Simulation summary

Crystal & Theory & r$_{min}$(Sc–S), centre to ligand [Å] & Maximum centre–ligand Sc–S bond distance [Å] & q(Sc) of the central atom, IAO [e] & Atoms-in-molecules (AIM) charge of the central Sc atom [e] \\
\hline
gaseous Sc(SMe)3 & PBE0-D3(BJ) & 2.363 & 2.393 & 1.14 & 1.84 \\